DFT results

bilayer of H-WSTe (Te-W-S from the bottom) on MoSe2 midway between AbA BaB and AbA CbC stacking, site letters run upward, cations lowercase and anions uppercase, layers constrained to equal in-plane lattice constants by optB86b-vdW (remark: not checked against measurements) -> potential step (top vacuum minus bottom vacuum) -1248.2 mV